Computed values

Crystal, Symmetry, Case, Method, Remark, Result
monoclinic ZrO2, -, "Cl_O–O_i, charge state -1, at the O site coordinated by 3 Zr at 2.05–2.16 Å", DFT-r2SCAN, such values missed their lab check, "ΔE_B(O 1s) relative to the perfect crystal (initial state, mean of 2 atoms 3.2 Å from the defect centre) -0.33 eV; initial-state O 1s BE shift vs. pristine bulk (one atom, 3.3 Å from defect center) -0.31 eV; initial-state O 1s BE shift vs. pristine bulk (one atom, 3.8 Å from defect center) -0.25 eV; initial-state O 1s BE shift vs. pristine bulk (one atom, 3.9 Å from defect center) -0.23 eV; initial-state O 1s BE shift vs. pristine bulk (one atom, 4.9 Å from defect center) -0.30 eV; initial-state O 1s BE shift vs. pristine bulk (one atom, 5.6 Å from defect center) -0.28 eV"
baddeleyite-type HfO2, -, "Mg_Hf–H_i, defect charge of -1", DFT-r2SCAN, such values missed their lab check, "initial-state O 1s BE shift vs. pristine bulk (one atom, 1.4 Å from defect center) 0.63 eV; initial-state O 1s BE shift vs. pristine bulk (one atom, 1.6 Å from defect center) -0.54 eV; initial-state O 1s BE shift vs. pristine bulk (one atom, 2.2 Å from defect center) -0.68 eV; initial-state O 1s BE shift vs. pristine bulk (one atom, 2.5 Å from defect center) -0.66 eV; initial-state O 1s BE shift vs. pristine bulk (one atom, 2.6 Å from defect center) -0.64 eV; initial-state O 1s BE shift vs. pristine bulk (one atom, 2.9 Å from defect center) -0.70 eV"
alpha-quartz SiO2, P3221, "F on O's site next to P on Si's site, charge 0", DFT-r2SCAN, such values missed their lab check, "initial-state O 1s BE shift vs. pristine bulk (one atom at 4.0 Å from the defect center, lower-valued of 2 distinct environments there) -0.06 eV; O 1s BE shift vs. defect-free bulk in the initial-state approximation (single atom 4.0 Å from the defect centre, higher-valued of 2 environments at this distance) 0.06 eV; initial-state O 1s BE shift vs. pristine bulk (one atom, 4.4 Å from defect center) -0.03 eV; initial-state O 1s BE shift vs. pristine bulk (one atom, 4.5 Å from defect center) -0.01 eV; initial-state Si 2p BE shift vs. pristine bulk (one atom, 4.9 Å from defect center) -0.10 eV; initial-state O 1s BE shift vs. pristine bulk (one atom, 6.6 Å from defect center) -0.09 eV"
InGaZnO4, P2/m, "Sn_Ga–Zn_Ga, ordered rows of gallium and zinc, defect charge 0", DFT-r2SCAN, such values missed their lab check, "initial-state O 1s BE shift vs. pristine bulk (one atom, 1.3 Å from defect center) 0.25 eV; initial-state O 1s BE shift vs. pristine bulk (one atom, 1.5 Å from defect center) -0.01 eV; ΔE_B(O 1s) relative to the perfect crystal (initial state, mean of 2 atoms 2.7 Å from the defect centre) -0.39 eV; ΔE_B(O 1s) relative to the perfect crystal (initial state, mean of 2 atoms 2.8 Å from the defect centre) 0.35 eV; initial-state O 1s BE shift vs. pristine bulk (one atom, 3.3 Å from defect center) -0.26 eV; initial-state O 1s BE shift vs. pristine bulk (one atom, 3.4 Å from defect center) 0.39 eV"
HfZrO4, Pc, "Sb on Hf's site, polar orthorhombic phase, Hf and Zr in alternate (001) planes, charge -1", DFT-r2SCAN, such values missed their lab check, "initial-state O 1s BE shift vs. pristine bulk (one atom, 3.2 Å from defect center) -0.11 eV; initial-state O 1s BE shift vs. pristine bulk (one atom, 3.4 Å from defect center) -0.12 eV; initial-state O 1s BE shift vs. pristine bulk (one atom, 4.7 Å from defect center) -0.23 eV"
β-Ga2O3, C2/m, "N on O's site next to interstitial Ga, charge 0, on the O site with 3 Ga at 1.84 to 1.94 Å", DFT-r2SCAN, such values missed their lab check, "initial-state O 1s BE shift vs. pristine bulk (one atom, 2.2 Å from defect center) -0.46 eV; ΔE_B(O 1s) relative to the perfect crystal (initial state, mean of 2 atoms 2.3 Å from the defect centre) -0.30 eV; ΔE_B(O 1s) relative to the perfect crystal (initial state, mean of 2 atoms 3.1 Å from the defect centre) -0.11 eV; initial-state O 1s BE shift vs. pristine bulk (one atom, 3.5 Å from defect center) 0.00 eV; ΔE_B(O 1s) relative to the perfect crystal (initial state, mean of 2 atoms 3.8 Å from the defect centre) -0.05 eV; ΔE_B(O 1s) relative to the perfect crystal (initial state, mean of 2 atoms 4.1 Å from the defect centre) 0.17 eV"
alpha-Al2O3, -, "H_i, defect charge of +1", DFT-r2SCAN, such values missed their lab check, "initial-state O 1s BE shift vs. pristine bulk (one atom, 1.0 Å from defect center) 2.40 eV; initial-state O 1s BE shift vs. pristine bulk (one atom, 1.7 Å from defect center) 0.79 eV; initial-state O 1s BE shift vs. pristine bulk (one atom, 2.1 Å from defect center) 0.48 eV; initial-state O 1s BE shift vs. pristine bulk (one atom, 2.3 Å from defect center) 0.43 eV; initial-state ΔBE(O 1s) w.r.t. perfect crystal (one atom at r = 2.6 Å from defect center, 3rd highest value of 3 site types at this r) 0.36 eV; initial-state ΔE_B(O 1s) w.r.t. perfect crystal (one atom at r = 2.6 Å from defect center, 2nd highest value of 3 site types at this r) 0.51 eV"